Computed values

Compound, Symmetry, Case, Theory, Remark, Result
titanium trialuminide, "I4/mmm, no. 139", "vacancy-mediated migration of Ru, Ru substituting for Al together with an Al vacancy as the initial state, whose lowest-energy solute-vacancy complex places Ru on an Ti site", r²SCAN, -, net Bader charge of the Ru atom in the transition state -2.38 e; local magnetic moment on Ru in the transition state 0 μB; relaxation volume at the saddle point -5.0 Å3; d_min(Ru-Al) at the TS 2.62 Å; d_min(Ru-Ti) at the TS 2.66 Å
pristine MgO (100) facet, -, "surface Mg atom (bonded to 5 O, and to O of the adsorbate; 0.1 Å above the adsorbate-free surface's top heavy atom; one of 2 alike) beside reacted hexafluoroacetylacetone (enol) (split into C5HF6O2 (on Mg) and H (on O)), coverage = 0.71/nm2", PBEsol ΔSCF on r²SCAN+rVV10 geometries, "its lab check passed, but had no case like this; its calibration, in a metal, may not carry over; other products may be lower", "Mg 2p3/2 core-level binding energy (CLBE, from the surface's pre-adsorption vacuum level, aligned to one measured peak) 53.87 eV"
alpha-quartz silicon(IV) oxide, "P3221, no. 154", "complex formed by a C-on-Si substitution and a Hf-on-Si substitution (CSi–HfSi), charge +1, spin 1/2, about C1 symmetry, nucleus: Si with 4 O at 1.61 to 1.62 Å, 3.94 Å from the atom with the most spin", r²SCAN on HSE06 geometries, -, local spin population from Voronoi analysis 0.000 electrons
A-type lanthanum sesquioxide, -, "complex formed by a N-on-O substitution and a N-on-O substitution (NO–NO), q = +3, S = 1/2, 4-fold and 4-fold coordinated O sites with mean La–O distances of 2.39 and 2.39 Å, approximate C_i symmetry", HSE06, -, total spin-up minus spin-down population of the La atoms 0.07 electrons; total spin-up minus spin-down population of the N atoms 0.83 electrons; total spin-up minus spin-down population of the O atoms 0.10 electrons
GaF3(01-12) surface at a six-coordinate site, -, "reaction Ga(acac)* + F* + Sn(acac)2(g) → Ga(acac)2* + SnF(acac)(g) at a top Ga atom (originally bonded to 6 F), periodic surface cell, 2.01 nm² in area", r²SCAN+rVV10, not checked against measurements; a state may be metastable, ΔE_rxn for the ligand-uptake step -0.69 eV
otherwise H-terminated Si(110), -, "band of the bend of GeH bonded to three Si (2 modes per cell) at the reacting site before the step Cl* + H* → HCl(g) (at two top atoms that face each other across a trough (Ge-Cl and Ge-H)), computational cell 1.3 nm² in area", r²SCAN+rVV10, -, harmonic vibrational frequency of the band's lowest mode 572 cm-1; position of the band's highest-lying mode in the harmonic approximation 588 cm-1
free sheet of graphene, -, "one impact of a neutral 50 eV Ar atom, incident along the normal, on a line that passes 0.76 Å from C at the top and 0.86 Å from C at the top, slab at 0 K, at the moment of the greatest force on the projectile", r²SCAN molecular dynamics, "one trajectory, not a mean", F_projectile 34.1 eV/Å; distance between the projectile and the nearest C atom 1.43 Å; instantaneous penetration depth of the projectile from the topmost host atom (negative above it) -0.88 Å; projectile KE 21.06 eV
single H adatom on monolayer MoTe2, -, -, HSE06+D3(BJ)//r²SCAN+rVV10, not checked against measurements, energy of adsorption from the free atom (negative for stable adsorption) -1.496 eV
amorphous oxide of Ga and Zn in the atomic ratio 5:1, -, "O atom (bonded to 3 Ga; 3.44 Å from the defect) at an O vacancy (charge 0; the missing O was bonded to 3 Ga; nearest metals Ga at 1.4 Å, Ga at 1.6 Å, Ga at 2.6 Å, Ga at 3.3 Å and Ga at 3.3 Å)", r²SCAN, not checked against measurements; a learned potential made the glass; includes a lasting rearrangement of the glass; with the core hole its sign may differ, "initial-state ΔBE(O 1s) vs. the O mean in the defect-free film -0.18 eV; O 1s BE shift (initial state only, same atom, defective minus pristine) -0.20 eV"
Hf on W's site in amorphous W2C, -, mean over sites, r²SCAN, not checked against measurements; a learned potential made the glass, site-substitution energy against elemental bulk Hf and W -1.30 eV
Si2N2O, Cmc21, "P on Si's site next to P on Si's site, charge 0", r²SCAN, such values missed their lab check, "N 1s binding energy shift relative to defect-free bulk in the initial-state approximation (single atom 2.8 Å from the defect centre) 0.72 eV; initial-state Si 2p core-level shift (CLS) in binding energy vs. pristine bulk, mean over 2 atoms 3.1 Å from the defect centre -0.02 eV; O 1s binding energy shift relative to defect-free bulk in the initial-state approximation (single atom 3.3 Å from the defect centre) 0.61 eV; Si 2p binding energy shift relative to defect-free bulk in the initial-state approximation (single atom 3.5 Å from the defect centre) 0.04 eV; Si 2p binding energy shift relative to defect-free bulk in the initial-state approximation (single atom 3.6 Å from the defect centre) -0.04 eV; N 1s binding energy shift relative to defect-free bulk in the initial-state approximation (single atom 3.7 Å from the defect centre) 0.07 eV"
a-Si3N4 carrying 4.3 F and 4.3 NH per square nanometre, -, "Cl atom (bonded to Hf; one of 4 alike) of intact adsorbed HfCl4, coverage = 0.86/nm2", PBEsol ΔSCF on r²SCAN+rVV10 geometries, "its lab check passed, but had no case like this; one small patch, and a learned potential made the glass; the surface is metastable, as it has a lower form", "Cl 2p3/2 core-level binding energy (CLBE, from the surface's pre-adsorption vacuum level, aligned to one measured peak) 203.92 eV"
Si3Ge (P-4m2) with a substitutional Tl concentration of 3.8×10²⁰/cm³ (3.12% of Ge lattice sites), -, "ordered alloy, neutral dopants in a periodic supercell, undoped r2SCAN lattice parameters, without SOC", LAK on r²SCAN geometries, the same calculation in HSE06 missed its lab check, "m_opt,c of the pristine host under rigid-band hole doping to the same carrier concentration 0.338 m₀; optical effective mass perpendicular to the c axis of the undoped host in the rigid-band approximation at the same hole concentration 0.341 m₀"
corundum (aluminum(III) oxide), -, "complex formed by a C-on-O substitution and a Mg-on-Al substitution (CO–MgAl), charge +1, atom: Mg with 5 O at 1.88 to 2.16 Å and 1 C at 2.13 Å, part of the defect", r²SCAN ΔSCF, "such values missed their lab check, which had only other elements; the frozen core may make Mg's shifts 10 to 20% too large", Mg 2p core-level shift with respect to Mg_Al in the -1 charge state 1.04 eV; Mg 2p initial-state CLS vs. Mg_Al (q = -1) 1.17 eV; final-state contribution to the Mg 2p core-level shift relative to Mg on the Al site in charge state -1 -0.13 eV
monoclinic HfO2, P21/c, "Ag on Hf's site, charge +2, spin 1/2, about C1 symmetry, nucleus: O with 3 Hf at 2.06 to 2.11 Å, 2.61 Å from the atom with the most spin", r²SCAN on HSE06 geometries, -, ¹⁷O quadrupolar coupling constant C_Q -1.26 MHz; local spin population from Voronoi analysis 0.118 electrons
β-Ga2O3, C2/m, "Cd on Ga's site, charge +1, spin 1, on the Ga site with 6 O at a mean 2.00 Å, about Cs symmetry, nucleus: Cd with 6 O at 2.06 to 2.20 Å, part of the defect, 2.17 Å from the atom with the most spin", DD-PBE0 on HSE06 geometries, the isotropic part lacks core polarization, Fermi contact coupling constant of ¹¹¹Cd 526 MHz; axial hyperfine parameter b of ¹¹¹Cd (defined by A∥ = a + 2b) 9.48 MHz